Simulation summary

Within transition-state theory on optB88-vdW//r2SCAN+rVV10 (no better than guessing on published processes), the initial uptake of TiCl4 with no inhibitor on clean Ru(0001) vs. amorphous TiO₂ with 4.1 OH/nm² (precursor at 10 Pa) (remark: r2SCAN+rVV10 missed its lab check on sticking probabilities; first steps on ideal surfaces, not a film's selectivity; one patch of a glass that a learned potential made; this approach missed its lab check on selectivity; uptake on Ru(0001) may be too high; uptake on TiO2 may be too high) is found to have a log10 of the uptake rate ratio of Ru(0001) to TiO₂ at 150 °C of 0.0, a log10 of the uptake rate ratio of Ru(0001) to TiO₂ at 250 °C of 0.0 and a log10 of the uptake rate ratio of Ru(0001) to TiO₂ at 350 °C of 0.0.